Computed values

## orthorhombic CaLa3Te4 (space group Cmmm)
r²SCAN+rVV10 results
density: 6.04 g/cm³
energy above competing phases: 25 meV/atom
cohesive energy: 4.95 eV/atom
states at Fermi level: 0.54 per eV per atom

## rhombohedral BaAl2Sb2O7 (space group R32)
derived from HSE06, and from the study of self-trapping (r²SCAN+rVV10, with the carrier's self-interaction removed), with any spin-orbit correction results
calculated band gap, with any spin-orbit shift, less the depth of the self-trapped hole's level: 2.32 eV

## tetragonal Fe3Co (space group P4/mmm), dilute-limit Zn incorporation
r²SCAN results
heat of solution of Zn: 0.22 eV
heat of solution of Zn at saturation: 0.25 eV
change of volume by one atom of Zn: 2.6 Å³

## orthorhombic Na2PdO2 (space group Immm)
a fit to the RPA's screening (on r²SCAN's bands) results
inverse range of the screening: 1.28 Å⁻¹

## ScHf5N5 (space group C2/m), dilute Zn solute
r²SCAN results
heat of solution of Zn: 2.54 eV
heat of solution of Zn at saturation: 2.87 eV
change of volume by one atom of Zn: -2.5 Å³

## tetragonal MgRuO4 (space group I4_1md), neutral vacancy on the O sublattice
r²SCAN results
change of the net moment by a vacancy: 1.98 μB

## cubic Cs2AgNdBr6 (space group Fm-3m)
HSEsol results
formation energy: -1.75 eV per atom

## tetragonal Ag16Ga7B8AsS32 (space group I-4)
r²SCANh results
formation energy: -0.46 eV per atom

## orthorhombic Au2SnTeS2 (space group Imm2), (051) face
r²SCAN+rVV10 results
surface energy: 0.29 J/m²

## monoclinic GeVTe6 (space group C2)
r²SCAN results
formation energy: 0.04 eV per atom

## Sc3SiTe2 (space group R-3m)
r²SCAN results
density: 4.82 g/cm³
energy above competing phases: 10 meV/atom
cohesive energy: 4.74 eV/atom
states at Fermi level: 0.52 per eV per atom

## Cu8Zn16Al7BS32 (space group I-42m)
B3LYP results
density: 3.65 g/cm³
energy above competing phases: 11 meV/atom

## tetragonal Mg4Hg11CrSe16 (space group I-42m)
r²SCAN+rVV10 results
volume: 27.8 Å³ per atom

## Ba4RuO6 (space group R-3c)
r²SCAN results
shear modulus: 41 GPa
Young's modulus: 105 GPa

## orthorhombic tantalum digermanide (space group Pnma), (001) face
r²SCAN results
surface energy: 1.17 J/m²

## orthorhombic Zr3Sb4O12 (space group Ccc2)
HSE06 results
calculated band gap: 3.86 eV